First-principles data

- individual Mo adatom on Cu(100) in the presence of 0.25 ML of coadsorbed S: r2SCAN+rVV10 (remark: functionals disagree on its spin; the added element's arrangement is assumed) nearest-neighbour distance to S at the saddle point for the most facile hop 2.29 Å, height h at the TS of the most favorable hop, above the top atom of the clean surface 0.68 Å, Bader charge at the transition state for the most favourable hop 0.95 e, magnitude of the adatom's Hirshfeld spin moment at the transition state of the lowest-barrier hop 2.71 μ_B
- reactant complex of the gas-phase ligand exchange MoH2Cp2 + Al(CH3)3 → MoH2(CH3)Cp + Al(CH3)2Cp, in the singlet electronic state: PW6B95-D3(BJ)//ωB97X-D3(BJ) (remark: not checked against measurements) relative enthalpy ΔH at 298 K (isolated reactants taken as zero) -78.2 kJ/mol
- phosphorus-substituted GaN in the wurtzite structure at an anion-site concentration of 4.17%, relaxed lattice, Ga₄₈P₂N₄₆ simulation cell: PBEsol (remark: not checked against measurements) lattice constant a 3.210 Å, c-axis length 5.230 Å
- HfO₂ in the polar orthorhombic Pca2_1 structure with W replacing 6.25% of the cations and 3.12% of the cation sites left empty for charge compensation, unstressed, one Hf₂₉W₂O₆₄ special quasi-random structure, single-domain, long axis labelled 1, positive 3 along the polarization relative to the fluorite parent phase: PBEsol (remark: not checked against measurements) piezoelectric tensor element e33 -1.44 C m⁻², piezoelectric tensor element e31 -2.02 C m⁻², piezoelectric tensor element e32 -1.49 C m⁻², piezoelectric tensor element e15 -0.28 C m⁻², piezoelectric tensor element e24 0.56 C m⁻²
- process CrI₃(g) + e⁻ → CrI₂(g) + I⁺(g) + 2e⁻: r2SCAN-D4//ωB97X-D3(BJ) (remark: not checked against measurements; includes a large, rough spin-orbit shift) reaction threshold energy from thermochemistry at 0 K 12.29 eV
- slab model of the orthorhombic Pbcn ZrO₂ (101) surface (free-standing, 5 cation layers), indices in the a, b, c = 5.0, 5.6, 5.2 Å setting, adsorbate-free: r2SCAN+rVV10 (remark: not checked against measurements; the Pbcn crystal isn't quite a minimum; the film left that phase as it relaxed, and what it became depends on the search) surface excess stress per side of the slab, parallel to the 5.62 Å cell axis (negative if compressive) 3.32 N/m, half the slab's total excess 2D stress perpendicular to the 5.62 Å lattice vector (tensile positive) 5.07 N/m, absolute excess shear stress per surface along the 5.62 Å lattice vector 0.09 N/m
- clean ruthenium (0001) surface, dicarbonyl(cyclopentadienyl)(ethyl)ruthenium adsorbed on a full inhibitor layer of bis(dimethylamino)dimethylsilane (bound by SiMe2(NMe2)2 → SiC6H17N2* + ½ H2; 1.9 per nm²), 1.57 nm² surface unit cell: transition-state theory on r2SCAN+rVV10 (remark: not checked against measurements; with estimated vibrations) Arrhenius Ea for molecular desorption at 250 °C 0.54 eV, log10(ν_des / s⁻¹) for desorption of the intact molecule at 250 °C 17.9, decadic logarithm of the molecular desorption rate constant in s⁻¹ at 150 °C 11.4, decadic logarithm of the molecular desorption rate constant in s⁻¹ at 250 °C 12.7
- amorphous In-Ga oxide (In:Ga = 2:1), O atom (bonded to 2 In and 1 Ga; 2.92 Å from the defect) at an O vacancy holding one H (charge +1; as H on metal; the missing O was bonded to 2 In and 1 Ga; nearest metals In at 1.9 Å, In at 2.1 Å, Ga at 2.6 Å, Ga at 3.1 Å and Ga at 3.3 Å): LAK on r2SCAN geometries (remark: such values missed their lab check; a learned potential made the glass) ¹⁷O quadrupolar coupling constant C_Q 4.96 MHz
- gaseous CH2tBu, name: neopentyl radical: ωB97X-D3(BJ) zero point energy (ZPE) 3.956 eV
- gaseous N,N'-diisopropyl-N'',N''-dimethylguanidine (Hguan), N atom (bonded to 3 C), isolated molecule: HSE06 ΔSCF on r2SCAN+rVV10 geometries N 1s core ionization energy (vacuum-level reference, calibrated using one measured peak) 404.73 eV, ΔBE(N 1s) vs. gas-phase NH₃ (reference N bonded to 3 H) -0.79 eV
- a-InGaZnO₄ (low density, 4.75 g/cc), O atom (neighbours Ga at 1.86 Å (which has 4 O), Zn at 1.91 Å (3 O), Ga at 2.05 Å (5 O); 2.7 Å from the defect) at interstitial H (charge 0; as H on metal; nearest metals Zn at 1.6 Å, Ga at 3.5 Å, Ga at 4.1 Å, Ga at 4.2 Å and In at 4.4 Å): HSE06 on r2SCAN geometries (remark: a learned potential made the glass; this form is never the stable one in HSE06) ¹⁷O a_iso -44.0 MHz, ¹⁷O HFC tensor principal value of least magnitude -17.0 MHz, ¹⁷O hyperfine principal value (intermediate in magnitude) -17.0 MHz, principal ¹⁷O hyperfine coupling constant of largest magnitude -97.0 MHz
- (100) germanium with a 2×1 dimer reconstruction and every dimer atom singly H-terminated, etch step (*Ge)2(*GeH)GeH + H2(g) → (*Ge)(*GeH)GeH2 + *GeH (H2 breaking the Ge-Ge back bond), 1.28 nm² supercell: transition-state theory on RPBE//r2SCAN+rVV10 (remark: r2SCAN+rVV10 missed its lab check on barriers) decadic logarithm of the barrier-crossing frequency per vacant site in s⁻¹ from the gas at 1 Torr and 25 °C -34.5, decadic logarithm of the barrier-crossing frequency per vacant site in s⁻¹ from the gas at 1 Torr and 250 °C -17.4, decadic logarithm of the barrier-crossing frequency per vacant site in s⁻¹ from the gas at 1 Torr and 600 °C -8.2
- beta-silicon nitride, V_N-mediated P_N diffusion, path: the lowest for long-range travel along one line, charge +1: HSE06 (remark: a rival form or path lies close; not checked against measurements) migration volume (positive if pressure raises the barrier) 2.0 Å³, slope of migration energy vs. tensile biaxial strain in the (001) plane -52 meV/%, lowest (signed) strain coefficient of the migration energy among orientations, under uniaxial tension along [100] -152 meV/%, max. dE_m/dε over orientations (uniaxial stress ∥ [100], tensile ε > 0) 69 meV/%
- nitrogen substituting for oxygen in amorphous indium gallium oxide with In:Ga = 1:5, at the oxygen site whose three bonds to gallium measured 1.87, 1.91 and 1.92 Å before defect formation: DD-PBE0 (remark: a learned potential made the glass; not checked against measurements, and a related check on crystals missed; a single hole may be bound too weakly; one site in one model) trap depth Ec − Et (+/0) 1.38 eV, trap depth Ec − Et (0/-) 1.09 eV, trap level Et − Ev (+/0) 3.00 eV, trap level Et − Ev (0/-) 3.29 eV
- 2H-phase WS₂ (P63/mmc) with 4.17% Ta-for-W substitution (dopant concentration 7.7×10²⁰ cm⁻³), non-SOC calculation, bulk layered phase, ordered array of charge-neutral dopants, undoped lattice constants from r2SCAN+rVV10: HSE06 on r2SCAN+rVV10 geometries (remark: this method missed its lab check) rigid-band optical mass of the undoped host at the same hole density 0.740 m0, unscreened Drude plasma frequency of the pure host with equivalent rigid-band hole doping 1.19 eV
- amorphous Si₂N₂O with surface coverages of 1.7 nm⁻² for NH₂, 3.4 nm⁻² for OH and 3.4 nm⁻² for NH, GeH4 adsorbed, 1.18 nm² surface unit cell: HSE06-D3(BJ)//r2SCAN+rVV10 (remark: not checked against measurements; one patch of a glass that a learned potential made; the slab has a lower form) energy change on adsorption of the intact molecule (negative if bound) -0.35 eV
- unsupported 8-cation-layer HfO₂ (011) slab cleaved from the monoclinic P21/c phase, adsorbate density 1 HF/37 Å² on each face: one-shot HSE06 on r2SCAN+rVV10 orbitals and geometries (remark: this method missed its lab check; sensitive to the arrangement of H; the k-mesh can miss a band edge) ionization energy (IE) from the bulk VBM to the mean vacuum level of the two faces 8.36 eV
- amorphous SiO2 with 4.1 OH per nm², etch step (*O)2SiF(OH) + H2O(g) → (*O)SiF(OH)2 + *OH (H2O breaking the Si-O back bond), at a site where one Si atom starts bonded to F at 1.59, O at 1.59, O at 1.61, O at 1.63 Å, 1.45 nm² cell: r2SCAN+rVV10 (remark: one patch of a glass that a learned potential made; one site of one small amorphous model; the reference surface relaxed to a lower form; the surface is metastable, as it has a lower form) length of the Si–O bond formed in the reaction, in the product geometry 1.61 Å, length of the O–H bond formed in the reaction, in the product geometry 0.96 Å
- SiBr4 adsorbed on hydroxylated anatase TiO2(001), with 4.7 terminal OH per nm², coverage 0.78 per nm², intact: ωB97M-V//r2SCAN+rVV10 (remark: not checked against measurements; the real surface's reconstruction is left out) adsorption energy, negative when adsorption is favourable -0.67 eV
- polar orthorhombic (Pca21) ZrO2 with Ca on 3.12% of the cation sites and compensating vacancies on 1.56% of the O sites, (001) film at +2% biaxial strain, one quasi-random Zr31CaO63 cell: r2SCAN+rVV10 ρ 5.742 g/cm3, effective polar phonon frequency ω_eff 281 1/cm
- a-InGaZnO (In:Ga:Zn = 3:1:2), O atom (bonded to 4 Zn; 3.22 Å from the defect) at an O vacancy (charge +2; the missing O was bonded to 1 In and 2 Zn; nearest metals Zn at 2.2 Å, In at 2.6 Å, Zn at 2.9 Å, Zn at 3.2 Å and In at 3.2 Å): r²SCAN (remark: such values missed their lab check; a learned potential made the glass) ¹⁷O quadrupolar coupling constant C_Q -1.17 MHz, quadrupolar asymmetry parameter ηQ 0.55
- amorphous In-Ga-Zn oxide (In:Ga:Zn = 1:3:6), O atom (bonded to 1 Ga and 3 Zn; 2.88 Å from the defect) at an O vacancy holding one H (charge +1; as H on metal; the missing O was bonded to 1 Ga and 2 Zn; nearest metals Ga at 1.8 Å, Zn at 1.9 Å, Zn at 2.3 Å, Zn at 2.6 Å and Ga at 3.3 Å): r²SCAN (remark: not checked against measurements; a learned potential made the glass; without the cell's charged background, about 0.2 eV higher per unit of positive charge; with the core hole its sign may differ) initial-state oxygen 1s core-electron binding energy minus its mean value in the film without defects 0.13 eV, initial-state oxygen 1s core-electron binding energy minus that of the same atom without the defect 0.08 eV
- Rh/RhAl(110) adlayer system with atomic Rh on the mixed Al/Rh termination, 1.01 nm² surface supercell: optB88-vdW//rev-vdW-DF2 (remark: not checked against measurements; lies above a mixture of thinner and denser layers in rev-vdW-DF2) ΔEf per adsorbate at 4.0 nm^-2 vs. Rh(s), mean 0.77 eV, ΔEf per adsorbate at 5.9 nm^-2 vs. Rh(s), mean 0.73 eV, ΔEf per adsorbate at 7.9 nm^-2 vs. Rh(s), mean 0.58 eV, ΔEf per adsorbate at 9.9 nm^-2 vs. Rh(s), mean 0.49 eV, ΔEf per adsorbate at 11.9 nm^-2 vs. Rh(s), mean 0.40 eV, ΔEf per adsorbate at 13.8 nm^-2 vs. Rh(s), mean 0.31 eV
- NH3 adsorbed on bare TiN(100), coverage 0.86 per nm², intact: r2SCAN+rVV10 (remark: this method missed its lab check; the program warned about an electronic state) adsorption energy, negative when adsorption is favourable -0.94 eV
- diffusion of the Mo vacancy along the coincidence interface of tetragonal MoSi2(110) with bcc Ta(110), matched at 3:7 surface cells, rotated by 24.7°, Ta strained by 1.4% and -3.1%: PBEsol (remark: the same calculation in r2SCAN missed its lab check; an idealized interface) migration energy along [-111] 3.70 eV, migration barrier in the plane, perpendicular to [-111] 3.79 eV, lowest-direction migration energy relative to bulk -1.92 eV, migration barrier in the easiest direction minus the bulk's, plus the segregation energy -2.95 eV
- SiH₂Cl₂* dissociation to SiHCl₂* + H* on Si-terminated PtSi(011) (cell axes ordered b < a < c): optB88-vdW//rev-vdW-DF2 (remark: the same calculation in rev-vdW-DF2 missed its lab check) activation barrier relative to the adsorbed reactant 0.40 eV, ETS − E(gas-phase reactant) -0.06 eV
- the reaction SiCl* → Cl* + Si* on Sc/Si-terminated ScSi(010) (axes c < a < b): optB88-vdW//rev-vdW-DF2 (remark: not checked against measurements; a bond is so stretched that an adsorbate may be little more than its pieces; the program warned about an electronic state) ΔE_rxn (species adsorbed separately) -1.19 eV
- amorphous In-Ga-Zn oxide (In:Ga:Zn = 2:2:1), O atom (bonded to 2 In and 1 Zn at 1.85 to 2.07 Å), defect-free, quenched sample 6: r2SCAN with semicore states (remark: such values missed their lab check; a learned potential made the glass) ¹⁷O quadrupolar coupling constant C_Q 4.36 MHz
- Hf₀.₂₅Zr₀.₇₅O₂ in the antipolar Pbca structure with a cation-site Ce doping level of 3.12%, zero external stress, random alloy modelled by one Zr₂₄Hf₇CeO₆₄ SQS: LDA shortest lattice parameter of the pseudocubic cell 4.993 Å, pseudocubic lattice parameter bpc, with apc ≤ bpc ≤ cpc 5.037 Å, longest pseudocubic lattice parameter 5.211 Å
- gas-phase reaction Hf(CH3)2Cp2 + SiH3NHSiH3 → Hf(N(SiH3)2)(CH3)2Cp + CpH, second reactant: a molecular model of an imide bridge; surface modeled: silicon nitride: ωB97X-D3(BJ) ΔS_rxn at 298 K and 1 bar 22.4 J/(mol K), ΔZPE_rxn -8.3 kJ/mol
- gas-phase dissociative ionization e⁻ + LaCl3(NCMe) → LaCl2(NCMe)⁺ + Cl + 2 e⁻, NCMe: acetonitrile: ωB97M-V//ωB97X-D3(BJ) (remark: not checked against measurements) reaction threshold energy from thermochemistry at 0 K 10.43 eV
- gas-phase dissociative ionization e⁻ + NsBu2 → CH3CH2CH(CH3)N⁺ (rearranged) + CH3CHCH2CH3 + 2 e⁻, parent molecule: di-sec-butylaminyl radical: PBE0-D3(BJ)//ωB97X-D3(BJ) (remark: not checked against measurements) reaction threshold energy from thermochemistry at 0 K 9.18 eV